Crystal & Space group & Functional & Remark & Incompressibility [GPa] \\
\hline
cubic ScPtCuSn & F-43m & PET-OMat-S (machine-learned potential) & - & 121 \\
Mn3Pt4Cu & P4/mmm & r2SCAN & not the ground state; doubtful: it relaxed to a cell whose proportions differ from the given one's by over 8% & 184 \\
tetragonal Ti5CuNi2 & P42/mmc & EAM (force field) & - & 115 \\
orthorhombic MgZn4S4Se & Imm2 & PBEsol & - & 71 \\
orthorhombic Pd6AuAl2 & Fmmm & PBEsol & - & 184 \\
W3Ru4Ti & I4/mmm & HISS & - & 323 \\
trigonal LaPtSbO6 & P-31m & SevenNet-0 (machine-learned potential) & - & 107 \\
triclinic CaMg2CdTe3Se & P1 & PET-OMat-S (machine-learned potential) & - & 23 \\